At the DFT (PBE) level, a C1 N4 Si2(100) slab (Aea2, orthorhombic) (film 8.3 angstroms in thickness) shows a theoretical smallest direct gap of 3.672 eV.
According to DFT (PBE), intermetallic NiPt (R-3m, rhombohedral) has a volume of 13.6 Å³/atom.
According to EAM (force field), the (010) surface of CoFe (Cmme) (6.0 Å film) has a surface energy of 1.76 J/m2.
According to DFT (PBE), intermetallic TiNbRu4Al2 (R-3m, rhombohedral) has a density of states within about 0.2 eV of the Fermi level of 0.563 states/eV per atom, a shear modulus (Hill average) of 102.5 GPa, a Young's modulus (Hill average) of 266.1 GPa, an elastic constant C11 of 355.7 GPa, an elastic constant C12 of 151.3 GPa and an elastic constant C13 of 150.9 GPa.
According to MACE-MPA-0 (machine-learned potential), a Cd-on-Ag substitution in silver copper gallium selenide (AgCuGa2Se4) (I-4, tetragonal) (site fraction 1/4) has a substitution energy of -0.43 eV.
According to DFT (PBE), a CrB-type HfNi(001) slab (film 8.1 angstroms in thickness) has a mean distance to the nearest neighbour of 2.573 Å, a distance between the film's outermost nuclei of 5.992 Å and a shortest distance between two atoms of 2.559 Å.
According to DFT (PBE), C6 N2 Nb4 Ta3 V1 (Cm, monoclinic) has a density of states within about 0.4 eV of the Fermi level of 0.642 states/eV per atom.
At the DFT (PBE) level, spinel MgIn2O4 (Fd-3m, cubic) shows a theoretical band gap of 1.83 eV.
According to DFT (PBEsol), a MnP-type PtGe(010) slab (film 3.7 angstroms in thickness) has a surface energy of 0.96 J/m2.
According to PBE+D3, a (010)-oriented surface of magnesium zinc oxide (MgZn3O4) (Amm2, orthorhombic) (film 4.0 angstroms in thickness) (remark: doubtful: it includes the strain energy of another functional's geometry) has a surface energy of 2.87 J/m2.
At the DFT-LDA level, Ni shows a net magnetic moment of 0.61 μB/atom. Experimentally, it has a saturation moment per atom of 0.604 μB (fcc).
According to BLYP+D3(BJ), BeSnAs2 (R3m) (remark: doubtful) has a shear modulus (Hill average) of 45.54 GPa, a Young's modulus (Hill average) of 118.8 GPa, an elastic constant C11 of 178.6 GPa, an elastic constant C12 of 85.37 GPa, an elastic constant C13 of 51.13 GPa and an elastic constant C33 of 181.5 GPa.
According to DFT (PBEsol), manganese bismuth arsenide (Mn2BiAs) (P-6m2, hexagonal) has a density of states within about 0.2 eV of the Fermi level of 0.537 states/eV per atom, a mean Fermi velocity of 4.094 10⁵ m/s, a spin polarisation near the Fermi level of 7.42 % and a largest spin moment on one atom of 2.898 μB.
According to r2SCAN+rVV10, an isolated sheet of Nb1 S2 Te2 W1 (Cm, monoclinic) (number of layers: 1) has a density of states within about 0.2 eV of the Fermi level of 0.587 states/eV per atom.
According to DFT (PBEsol), a (110)-oriented surface of tin germanide (SnGe) (F-43m, cubic) (hydrogen-terminated film, 6.5 Å thick) has an ionization energy of 4.59 eV.
According to HSE06@PBE, an isolated sheet of lead selenide (PbSe) (Cmcm, orthorhombic) (number of layers: 1) (remark: doubtful: the k-points may have missed a band edge, or a crossing of bands) has an electron affinity of 2.97 eV. Experimentally, PbSe (Fm-3m) has an electron affinity of 4.2 eV.